DFT results

TiPdBa2O6 [Fm-3m] by DFT-r2SCAN => mean Ba Bader volume 20.2 Å3, mean Pd Bader volume 10.7 Å3, mean Ti Bader volume 7.0 Å3, mean O Bader volume 11.7 Å3